First-principles data

| formula | symmetry | system | theory | remark | result |
|---|---|---|---|---|---|
| TiAlN (titanium aluminum nitride) | I-4m2, tetragonal | (100) face, 8.3 Å film | optB86b-vdW | - | near-Fermi-level density of states (DOS, window half-width ≈ 0.2 eV) 0.641 states/eV per atom |
| intermetallic Sc₄Au₂AgGa | R-3m, rhombohedral | (11-20) face, 7.1 Å film | r²SCAN | - | near-Fermi-level density of states (DOS, window half-width ≈ 0.2 eV) 0.706 states/eV per atom |
| Au2Ag3In2 | C2/m | (001) surface, 13.1 Å film | HSE06 | doubtful | near-Fermi-level density of states (DOS, window half-width ≈ 0.2 eV) 0.335 states/eV per atom |
| WMn₂Si (tungsten manganese silicide) | Fm-3m, cubic | (110) face, 8.1 Å film | r²SCAN | - | near-Fermi-level density of states (DOS, window half-width ≈ 0.2 eV) 0.373 states/eV per atom; spin polarization P close to the Fermi level -66.11 %; maximum site-projected spin moment 2.545 μB |